## ordered Sn₀.₇₅Ge₀.₂₅ [C2/m], +1.5% uniaxial strain parallel to [100]
PBEsol results
first-shell Sn bond distance (max.): 3.125 Å
average transverse strain: -0.484 %

## Zr₂SnPtS₈ [C2/m], +1.2% (100) biaxial strain
PBE results
first-shell Sn bond distance (max.): 2.681 Å
strain perpendicular to the (100) plane: -1.166 %

## SnGe3O8 [C2/m], -0.5% uniaxial strain along [001]
LDA results
first-shell Sn bond distance (max.): 2.020 Å
average transverse strain: 0.182 %

## ordered Sn₀.₇₅Ge₀.₂₅O₂ [Cmmm], -2% uniaxial strain parallel to [001]
PBE results
first-shell Sn bond distance (max.): 2.116 Å
average transverse strain: 0.742 %

## PbSnSSe [Pmm2]
PBE results
first-shell Sn bond distance (max.): 3.163 Å

## Ag3Ga3Sn2 [Pmm2], at 2 GPa
PBE results
first-shell Sn bond distance (max.): 3.476 Å
relative change in volume ΔV/V_0: -3.385 %

## ordered Sn₀.₅Si₀.₅O₂ [Pc], -1% (001) biaxial strain
r2SCAN results
first-shell Sn bond distance (max.): 2.202 Å
strain perpendicular to the (001) plane: 0.412 %

## Ag₃Cu₃Sn₂ [Pm], +1.5% uniaxial strain parallel to [010]
LDA results
first-shell Sn bond distance (max.): 2.977 Å
average transverse strain: -0.549 %

## ordered Sn₀.₅Ge₀.₁Si₀.₄ [Imm2], -3% (001) biaxial strain
LDA results
first-shell Sn bond distance (max.): 2.759 Å
strain perpendicular to the (001) plane: 2.644 %

## Ni₃Cu₃Sn₂ [Pm], +1.5% (001) biaxial strain
PBE results
first-shell Sn bond distance (max.): 2.817 Å
strain perpendicular to the (001) plane: -1.502 %

## η-AuSn₄ [Ccce], +0.75% (010) biaxial strain
r2SCAN results
first-shell Sn bond distance (max.): 3.073 Å
strain perpendicular to the (010) plane: -0.896 %

## ordered Sn₀.₁₂₅Ge₀.₈₇₅ [Pmm2], -0.8% (001) biaxial strain
PBE results
first-shell Sn bond distance (max.): 2.779 Å
strain perpendicular to the (001) plane: 0.378 %

## alpha-SnCN₂H₅I₃ [Amm2], +1.5% uniaxial strain parallel to [010]
r2SCAN results
first-shell Sn bond distance (max.): 3.898 Å
average transverse strain: 0.393 %

## Sn₄SiC₃ [Pmm2], P = 1.5 GPa
rVV10 results
first-shell Sn bond distance (max.): 3.010 Å
relative change in volume ΔV/V_0: -2.531 %

## SnF₂Br₂ [Cmmm]
r²SCAN+D3(BJ) results
first-shell Sn bond distance (max.): 2.089 Å

## Pb₂ZrSnO₆ [Amm2], -1% (001) biaxial strain
PBEsol results
first-shell Sn bond distance (max.): 2.148 Å
strain perpendicular to the (001) plane: 1.016 %

## ordered Sn₀.₅Ge₀.₅Se, free-standing 2D crystal, +1.2% equibiaxial in-plane strain
rev-vdW-DF2 results
remark: doubtful
first-shell Sn bond distance (max.): 2.797 Å

## SnGeSi2O8 [Cmmm]
PBE results
first-shell Sn bond distance (max.): 2.066 Å

## Sn7Si3 [Imm2], +2% biaxial strain in the (001) plane
PBEsol results
first-shell Sn bond distance (max.): 3.145 Å
strain perpendicular to the (001) plane: -2.330 %

## SnGeSeTe [Pmn2₁], +1% uniaxial strain parallel to [001]
rev-vdW-DF2 results
first-shell Sn bond distance (max.): 2.847 Å
average transverse strain: -0.327 %

## SnSiS₂Se₂ [C2], +4.5% (001) biaxial strain
PBEsol results
first-shell Sn bond distance (max.): 2.557 Å
strain perpendicular to the (001) plane: -3.414 %

## ordered SnS₁.₅Se₀.₅ [Imm2], +1.2% uniaxial strain parallel to [100]
r2SCAN results
first-shell Sn bond distance (max.): 2.704 Å
average transverse strain: -0.267 %

## SnSi3CGe3 [Pmm2], -1.2% biaxial strain in the (001) plane
r2SCAN results
first-shell Sn bond distance (max.): 2.566 Å
strain perpendicular to the (001) plane: 0.864 %

## SnGeO4 [Pmn21], +0.5% uniaxial strain along [100]
PBE results
first-shell Sn bond distance (max.): 2.099 Å
average transverse strain: -0.175 %

## Hf₃SnO₈ [Amm2], -0.75% uniaxial strain parallel to [001]
PBE results
first-shell Sn bond distance (max.): 2.083 Å
average transverse strain: 0.083 %

## beta-stannous selenide, -1.5% (010) biaxial strain
rev-vdW-DF2 results
first-shell Sn bond distance (max.): 2.983 Å
strain perpendicular to the (010) plane: 0.445 %

## SnPtS4 [P2/m], at 2 GPa
PBE+D3(BJ) results
first-shell Sn bond distance (max.): 2.572 Å
relative change in volume ΔV/V_0: -5.082 %

## Sn5Si6 [C2/c], at 8 GPa
PBEsol results
first-shell Sn bond distance (max.): 3.221 Å
relative change in volume ΔV/V_0: -9.469 %

## ordered FeSn₀.₂₅Ge₁.₇₅ [Amm2], -2% (100) biaxial strain
PBEsol results
first-shell Sn bond distance (max.): 3.094 Å
strain perpendicular to the (100) plane: 1.277 %

## Au₄PbSnP₄ [Amm2], P = 4 GPa
PBE results
first-shell Sn bond distance (max.): 3.270 Å
relative change in volume ΔV/V_0: -4.396 %

## WRe₂SnTe₈ [Pm], P = 2 GPa
PBE+D3(BJ) results
first-shell Sn bond distance (max.): 3.380 Å
relative change in volume ΔV/V_0: -4.712 %

## SnGe₂Si₃N₈ [C2], +2% (001) biaxial strain
PBEsol results
first-shell Sn bond distance (max.): 2.001 Å
strain perpendicular to the (001) plane: -1.285 %